First-principles data

AgO6SbTe(0001) in No. 163 (top layer a half layer of Ag, then 3 O, from the bulk band edges) was studied in r2SCAN meta-GGA, where its ionization potential equals 5.8 eV.

The complex formed by interstitial H and Sn on a lattice site in silicon (Si) was studied in HSE06 hybrid DFT, where its binding energy (positive if they attract) (Sn_Si(0) + H_i(+1) → Sn_Si–H_i(+1)) equals 0.01 eV and its binding energy (positive if they attract) (Sn_Si(0) + H_i(-1) → Sn_Si–H_i(-1)) equals 0.22 eV.

AsNiPd(11-21) in No. 189 (top layer NiAs, then Pd and, on the other side, top layer 2 As, then 2 Pd) was studied in r2SCAN meta-GGA, where its mean surface energy equals 0.85 J/m² and its mean tensile surface stress averaged over directions equals 2.4 N/m.

S at the F position in BaF8Sr3 in No. 221 (under the most favorable growth conditions for the defect) was studied in r2SCAN with HSE06 band edges (remark: further charges may be stable), where its formation energy with Fermi level in mid gap equals 3.14 eV.

CdS5Zn4 in No. 156 was studied in r2SCAN meta-GGA, where its nearest neighbours (Zn–S) equals 2.32 Å and its nearest neighbours (Cd–S) equals 2.48 Å.

Within HSE06 hybrid DFT, Si interstitial migration in gallium nitride (GaN) (q=+4) (remark: In r2SCAN another form that isn't compact lies up to 0.1 eV below the one that the barrier counts from; this method missed its lab check) is found to have a migration barrier (within the (0 0 1) plane) of 1.89 eV.

Within r2SCAN+rVV10, CdMgSe2(11-20) in No. 160 (top layer CdMgSe2, then CdMgSe2) is found to have an outer atoms move out from slab middle (Cd) of -0.46 Å and an outer atoms move out from slab middle (Mg) of -0.48 Å.

The (010) surface of CaYCuS3 in Cmcm (ending in Ca over 2 S) was studied in r2SCAN meta-GGA, where its surface energy equals 0.7 J/m².

Within r2SCAN+rVV10, Br2Hg2S2Sn(100) in No. 14 (top layer Br, then SnS) is found to have a tensile surface stress averaged over directions of 0.2 N/m.

Within HSE06 hybrid DFT, the complex formed by Zr at the Ga position and C at the O position in β-gallium oxide is found to have a transition level above valence band (+1/-1) of 3.25 eV and a transition level below conduction band (+1/-1) of 0.93 eV.

Within r2SCAN meta-GGA, the (112) facet of barium squarate (BaC4O4) in No. 140 (top layer O, then CO2) is found to have a surface energy of 0.5 J/m².

Within r2SCAN+rVV10 with HSE06 band edges, Sb at the Se position in AsIn3Se3 in No. 8 (Wyckoff position 2a (0.68, 0, 0.53)) (remark: further charges may be stable) is found to have a zero phonon line (electron capture at charge 0) of 0.42 eV, a relaxation energy (electron capture at charge 0) of 0.50 eV, a mean phonon energy (electron capture at charge 0) of 16 meV, a lower bound on the Huang Rhys factor (electron capture at charge 0) of 30.9 and a classical barrier to nonradiative capture (electron capture at charge 0) of 0.00 eV.